DFT results

## CaNi5Si3 [Cmcm], compare: mixture
DFT (LDA) results
volume in LDA: 13.05 Å³ per atom
formation energy in LDA: -0.676 eV per atom